First-principles data

SrNa2GeO4 (P-421c) by r2SCAN => theoretical density 4.09 g/cm³, formation energy with respect to competing phases 39 meV per atom, cohesive energy 4.61 eV atom⁻¹
Cu8K3S6 (C2/m) by r2SCAN => theoretical density 4.36 g/cm³, formation energy with respect to competing phases 16 meV per atom, cohesive energy 3.64 eV atom⁻¹, density of states at the Fermi level 0.34 per eV per atom [expt.: density 4.24 g/cm³ (monoclinic, X-ray density)]
CdKAs (P4/nmm) by r2SCAN => theoretical density 4.54 g/cm³, formation energy with respect to competing phases -102 meV per atom, cohesive energy 2.16 eV atom⁻¹
eringaite (calcium scandium silicate) by r2SCAN+rVV10 => theoretical density 3.55 g/cm³, formation energy with respect to competing phases -55 meV per atom, cohesive energy 6.71 eV atom⁻¹
PtB2S2 (P21/c) by r2SCAN => theoretical density 7.30 g/cm³, cohesive energy 4.94 eV atom⁻¹, density of states at the Fermi level 0.097 per eV per atom
alpha-anhydrous beryllium sulfate by r2SCAN+rVV10 => theoretical density 2.58 g/cm³, formation energy with respect to competing phases -174 meV per atom, cohesive energy 5.08 eV atom⁻¹ [expt.: density 2.443 g/cm³ (tetragonal)]
Sn5Ni4Rb (P-6m2) by PBE => theoretical density 6.81 g/cm³, cohesive energy 3.71 eV atom⁻¹, density of states at the Fermi level 0.78 per eV per atom
Al4Zr2C5 (R-3m) by r2SCAN => theoretical density 4.40 g/cm³, formation energy with respect to competing phases 28 meV per atom, cohesive energy 6.31 eV atom⁻¹, density of states at the Fermi level 0.17 per eV per atom
Cs6LaScAs4O16 (P2/m) by r2SCAN => theoretical density 4.78 g/cm³, formation energy with respect to competing phases 10 meV per atom
Cu4Cs2O3 (C2/m) by r2SCAN+rVV10 => theoretical density 4.65 g/cm³, formation energy with respect to competing phases 65 meV per atom, cohesive energy 3.81 eV atom⁻¹
ZnRh2NaAs (I4/mmm) by r2SCAN+rVV10 => theoretical density 7.45 g/cm³, cohesive energy 4.01 eV atom⁻¹, density of states at the Fermi level 0.52 per eV per atom
PbGeS2 (P21/m) by rev-vdW-DF2 => theoretical density 6.01 g/cm³, formation energy with respect to competing phases 51 meV per atom